r2SCAN+SOC gives conduction electrons in Sr$_{2}$AuP [P2$_{1}$/m] (remark: The undoped crystal's own electrons and holes change the coefficient by 10 μV/K or more up to 10¹⁸ per cm³ at 900 K, and the second set's often at heavier doping and lower temperature too. Those values hang on the gap, and on giving electrons and holes the same relaxation time. r2SCAN usually makes a gap too narrow. HSE06 gives these bands a gap of 1.18 eV) a Seebeck coefficient at 600 K and a carrier concentration of 1e+18 cm⁻³ of -560 μV/K, a Seebeck coefficient at 600 K and a carrier concentration of 1e+19 cm⁻³ of -362 μV/K, a Seebeck coefficient at 600 K and a carrier concentration of 1e+20 cm⁻³ of -176 μV/K and a Seebeck coefficient at 600 K and a carrier concentration of 1e+21 cm⁻³ of -81 μV/K. HSE06+SOC gives p-type carriers in BaCaMgAs$_{2}$ [Cmc2$_{1}$] a Seebeck coefficient at 600 K and a carrier concentration of 1e+18 cm⁻³ of 508 μV/K, a Seebeck coefficient at 600 K and a carrier concentration of 1e+19 cm⁻³ of 313 μV/K, a Seebeck coefficient at 600 K and a carrier concentration of 1e+20 cm⁻³ of 147 μV/K and a Seebeck coefficient at 600 K and a carrier concentration of 1e+21 cm⁻³ of 55 μV/K. r2SCAN+SOC gives p-type carriers in Ca$_{3}$Cu$_{2}$Zn$_{2}$As$_{4}$ [P$\bar{3}$m1] (remark: The undoped crystal's own electrons and holes change the coefficient by 10 μV/K or more up to 10¹⁸ per cm³ at 300 K, up to 10¹⁹ at 600 K and up to 10²⁰ at 900 K, and the second set's often at heavier doping and lower temperature too. Those values hang on the gap, and on giving electrons and holes the same relaxation time. r2SCAN usually makes a gap too narrow. HSE06 gives these bands a gap of 0.61 eV) a Seebeck coefficient at 600 K and a carrier concentration of 1e+18 cm⁻³ of 40 μV/K, a Seebeck coefficient at 600 K and a carrier concentration of 1e+19 cm⁻³ of 184 μV/K and a Seebeck coefficient at 600 K and a carrier concentration of 1e+20 cm⁻³ of 116 μV/K. r2SCAN+SOC predicts that p-type carriers in CaAgBi [P6$_{3}$mc] (remark: The undoped crystal's own electrons and holes change the coefficient by 10 μV/K or more up to 10²⁰ per cm³ at 300 K, up to 10²⁰ at 600 K and up to 10²⁰ at 900 K, and the second set's often at heavier doping and lower temperature too. Those values, of which some even have their sign reversed, hang on the overlap, and on giving electrons and holes the same relaxation time. r2SCAN can close a real gap. HSE06 gives these bands no gap) has a Seebeck coefficient at 600 K and a carrier concentration of 1e+18 cm⁻³ of -61 μV/K, a Seebeck coefficient at 600 K and a carrier concentration of 1e+19 cm⁻³ of -56 μV/K and a Seebeck coefficient at 600 K and a carrier concentration of 1e+20 cm⁻³ of 1 μV/K. r2SCAN+SOC predicts that conduction electrons in Pb$_{9}$TiO$_{11}$ [P4] has a Seebeck coefficient at 600 K and a carrier concentration of 1e+18 cm⁻³ of -530 μV/K, a Seebeck coefficient at 600 K and a carrier concentration of 1e+19 cm⁻³ of -336 μV/K, a Seebeck coefficient at 600 K and a carrier concentration of 1e+20 cm⁻³ of -165 μV/K and a Seebeck coefficient at 600 K and a carrier concentration of 1e+21 cm⁻³ of -58 μV/K. r2SCAN+SOC gives p-type carriers in Ba$_{3}$P$_{4}$ [Fdd2] (remark: The undoped crystal's own electrons and holes change the coefficient by 10 μV/K or more up to 10¹⁸ per cm³ at 600 K and up to 10¹⁹ at 900 K, and the second set's often at heavier doping and lower temperature too. Those values, of which some even have their sign reversed, hang on the gap, and on giving electrons and holes the same relaxation time. r2SCAN usually makes a gap too narrow. HSE06 gives these bands a gap of 1.09 eV) a Seebeck coefficient at 600 K and a carrier concentration of 1e+18 cm⁻³ of 574 μV/K, a Seebeck coefficient at 600 K and a carrier concentration of 1e+19 cm⁻³ of 411 μV/K, a Seebeck coefficient at 600 K and a carrier concentration of 1e+20 cm⁻³ of 230 μV/K and a Seebeck coefficient at 600 K and a carrier concentration of 1e+21 cm⁻³ of 114 μV/K. r2SCAN+SOC gives conduction electrons in Ba$_{2}$ZrSe$_{2}$S$_{2}$ [I4/mmm] (remark: The undoped crystal's own electrons and holes change the coefficient by 10 μV/K or more up to 10¹⁸ per cm³ at 600 K and up to 10¹⁹ at 900 K, and the second set's often at heavier doping and lower temperature too. Those values hang on the gap, and on giving electrons and holes the same relaxation time. r2SCAN usually makes a gap too narrow. HSE06 gives these bands a gap of 1.03 eV) a Seebeck coefficient at 600 K and a carrier concentration of 1e+18 cm⁻³ of -499 μV/K, a Seebeck coefficient at 600 K and a carrier concentration of 1e+19 cm⁻³ of -312 μV/K and a Seebeck coefficient at 600 K and a carrier concentration of 1e+20 cm⁻³ of -119 μV/K. r2SCAN+SOC predicts that electrons in BaCaMgSbP [Cmc21] (remark: The undoped crystal's own electrons and holes change the coefficient by 10 μV/K or more up to 10¹⁸ per cm³ at 900 K, and the second set's often at heavier doping and lower temperature too. Those values hang on the gap, and on giving electrons and holes the same relaxation time. r2SCAN usually makes a gap too narrow. HSE06 gives these bands a gap of 1.19 eV) has a Seebeck coefficient at 600 K and a carrier concentration of 1e+18 cm⁻³ of -498 μV/K, a Seebeck coefficient at 600 K and a carrier concentration of 1e+19 cm⁻³ of -303 μV/K, a Seebeck coefficient at 600 K and a carrier concentration of 1e+20 cm⁻³ of -130 μV/K and a Seebeck coefficient at 600 K and a carrier concentration of 1e+21 cm⁻³ of -40 μV/K. HSE06+SOC gives conduction electrons in half-Heusler TaCoSn a Seebeck coefficient at 600 K and a carrier concentration of 1e+18 cm⁻³ of -660 μV/K, a Seebeck coefficient at 600 K and a carrier concentration of 1e+19 cm⁻³ of -462 μV/K, a Seebeck coefficient at 600 K and a carrier concentration of 1e+20 cm⁻³ of -268 μV/K and a Seebeck coefficient at 600 K and a carrier concentration of 1e+21 cm⁻³ of -107 μV/K. r2SCAN+SOC predicts that conduction electrons in Sm$_{3}$GaC [Pm$\bar{3}$m] (remark: The undoped crystal's own electrons and holes change the coefficient by 10 μV/K or more up to 10²¹ per cm³ at 300 K, up to 10²¹ at 600 K and up to 10²¹ at 900 K, and the second set's often at heavier doping and lower temperature too. Those values, of which some even have their sign reversed, hang on the overlap, and on giving electrons and holes the same relaxation time. r2SCAN can close a real gap) has a Seebeck coefficient at 600 K and a carrier concentration of 1e+18 cm⁻³ of 29 μV/K, a Seebeck coefficient at 600 K and a carrier concentration of 1e+19 cm⁻³ of 28 μV/K, a Seebeck coefficient at 600 K and a carrier concentration of 1e+20 cm⁻³ of 19 μV/K and a Seebeck coefficient at 600 K and a carrier concentration of 1e+21 cm⁻³ of -55 μV/K. r2SCAN+SOC gives conduction electrons in Aurivillius-phase BaBi$_{2}$Ta$_{2}$O$_{9}$ [I4/mmm] a Seebeck coefficient at 600 K and a carrier concentration of 1e+18 cm⁻³ of -626 μV/K, a Seebeck coefficient at 600 K and a carrier concentration of 1e+19 cm⁻³ of -428 μV/K, a Seebeck coefficient at 600 K and a carrier concentration of 1e+20 cm⁻³ of -236 μV/K and a Seebeck coefficient at 600 K and a carrier concentration of 1e+21 cm⁻³ of -65 μV/K. r2SCAN+SOC gives p-type carriers in Sr$_{4}$N$_{2}$S [Cmcm] (remark: The undoped crystal's own electrons and holes change the coefficient by 10 μV/K or more up to 10¹⁹ per cm³ at 900 K, and the second set's often at heavier doping and lower temperature too. Those values, of which some even have their sign reversed, hang on the gap, and on giving electrons and holes the same relaxation time. r2SCAN usually makes a gap too narrow. HSE06 gives these bands a gap of 1.32 eV) a Seebeck coefficient at 600 K and a carrier concentration of 1e+18 cm⁻³ of 665 μV/K, a Seebeck coefficient at 600 K and a carrier concentration of 1e+19 cm⁻³ of 469 μV/K, a Seebeck coefficient at 600 K and a carrier concentration of 1e+20 cm⁻³ of 276 μV/K and a Seebeck coefficient at 600 K and a carrier concentration of 1e+21 cm⁻³ of 119 μV/K. r2SCAN+SOC predicts that conduction electrons in AgCu$_{2}$TaSe$_{4}$ [P$\bar{4}$2m] has a Seebeck coefficient at 600 K and a carrier concentration of 1e+18 cm⁻³ of -665 μV/K, a Seebeck coefficient at 600 K and a carrier concentration of 1e+19 cm⁻³ of -468 μV/K, a Seebeck coefficient at 600 K and a carrier concentration of 1e+20 cm⁻³ of -279 μV/K and a Seebeck coefficient at 600 K and a carrier concentration of 1e+21 cm⁻³ of -118 μV/K. HSE06+SOC predicts that p-type carriers in Sr$_{4}$Bi$_{2}$O [I4mm] has a Seebeck coefficient at 600 K and a carrier concentration of 1e+18 cm⁻³ of 485 μV/K, a Seebeck coefficient at 600 K and a carrier concentration of 1e+19 cm⁻³ of 295 μV/K and a Seebeck coefficient at 600 K and a carrier concentration of 1e+20 cm⁻³ of 134 μV/K. r2SCAN+SOC gives p-type carriers in willemite-type Zn$_{2}$GeO$_{4}$ (remark: The holes are so heavy that they may hop rather than move in bands, which the calculation assumes) a Seebeck coefficient at 600 K and a carrier concentration of 1e+18 cm⁻³ of 824 μV/K, a Seebeck coefficient at 600 K and a carrier concentration of 1e+19 cm⁻³ of 626 μV/K, a Seebeck coefficient at 600 K and a carrier concentration of 1e+20 cm⁻³ of 427 μV/K and a Seebeck coefficient at 600 K and a carrier concentration of 1e+21 cm⁻³ of 229 μV/K. r2SCAN+SOC gives electrons in K3Ta3O6(BO3)2 [P-62m] a Seebeck coefficient at 600 K and a carrier concentration of 1e+18 cm⁻³ of -551 μV/K, a Seebeck coefficient at 600 K and a carrier concentration of 1e+19 cm⁻³ of -356 μV/K, a Seebeck coefficient at 600 K and a carrier concentration of 1e+20 cm⁻³ of -182 μV/K and a Seebeck coefficient at 600 K and a carrier concentration of 1e+21 cm⁻³ of -74 μV/K. r2SCAN+SOC gives p-type carriers in Mg$_{3}$Si$_{4}$O$_{10}$(OH)$_{2}$ [P$\bar{1}$] (remark: The holes are so heavy that they may hop rather than move in bands, which the calculation assumes) a Seebeck coefficient at 600 K and a carrier concentration of 1e+18 cm⁻³ of 839 μV/K, a Seebeck coefficient at 600 K and a carrier concentration of 1e+19 cm⁻³ of 640 μV/K, a Seebeck coefficient at 600 K and a carrier concentration of 1e+20 cm⁻³ of 442 μV/K and a Seebeck coefficient at 600 K and a carrier concentration of 1e+21 cm⁻³ of 246 μV/K. HSE06+SOC predicts that conduction electrons in CaPO$_{3}$F·2H$_{2}$O [P$\bar{1}$] has a Seebeck coefficient at 600 K and a carrier concentration of 1e+18 cm⁻³ of -500 μV/K, a Seebeck coefficient at 600 K and a carrier concentration of 1e+19 cm⁻³ of -304 μV/K and a Seebeck coefficient at 600 K and a carrier concentration of 1e+20 cm⁻³ of -129 μV/K. HSE06+SOC predicts that conduction electrons in HgZn$_{3}$S$_{4}$ [P$\bar{4}$3m] has a Seebeck coefficient at 600 K and a carrier concentration of 1e+18 cm⁻³ of -364 μV/K, a Seebeck coefficient at 600 K and a carrier concentration of 1e+19 cm⁻³ of -178 μV/K and a Seebeck coefficient at 600 K and a carrier concentration of 1e+20 cm⁻³ of -56 μV/K. HSE06+SOC gives electrons in InO(OH) [Pmn21] a Seebeck coefficient at 600 K and a carrier concentration of 1e+18 cm⁻³ of -418 μV/K, a Seebeck coefficient at 600 K and a carrier concentration of 1e+19 cm⁻³ of -227 μV/K and a Seebeck coefficient at 600 K and a carrier concentration of 1e+20 cm⁻³ of -77 μV/K. HSE06+SOC predicts that conduction electrons in Li$_{4}$Sr$_{3}$Ge$_{2}$N$_{6}$ [C2/m] has a Seebeck coefficient at 600 K and a carrier concentration of 1e+18 cm⁻³ of -522 μV/K, a Seebeck coefficient at 600 K and a carrier concentration of 1e+19 cm⁻³ of -332 μV/K, a Seebeck coefficient at 600 K and a carrier concentration of 1e+20 cm⁻³ of -189 μV/K and a Seebeck coefficient at 600 K and a carrier concentration of 1e+21 cm⁻³ of -73 μV/K. HSE06+SOC gives p-type carriers in scheelite-type LuVO$_{4}$ a Seebeck coefficient at 600 K and a carrier concentration of 1e+18 cm⁻³ of 815 μV/K, a Seebeck coefficient at 600 K and a carrier concentration of 1e+19 cm⁻³ of 617 μV/K, a Seebeck coefficient at 600 K and a carrier concentration of 1e+20 cm⁻³ of 419 μV/K and a Seebeck coefficient at 600 K and a carrier concentration of 1e+21 cm⁻³ of 225 μV/K. HSE06+SOC predicts that electrons in CdIn2SiAs4 [I-42m] has a Seebeck coefficient at 600 K and a carrier concentration of 1e+18 cm⁻³ of -240 μV/K and a Seebeck coefficient at 600 K and a carrier concentration of 1e+19 cm⁻³ of -92 μV/K. HSE06+SOC predicts that conduction electrons in Ba$_{2}$Ti$_{3}$O$_{8}$ [C2/m] has a Seebeck coefficient at 600 K and a carrier concentration of 1e+18 cm⁻³ of -780 μV/K, a Seebeck coefficient at 600 K and a carrier concentration of 1e+19 cm⁻³ of -582 μV/K, a Seebeck coefficient at 600 K and a carrier concentration of 1e+20 cm⁻³ of -384 μV/K and a Seebeck coefficient at 600 K and a carrier concentration of 1e+21 cm⁻³ of -188 μV/K.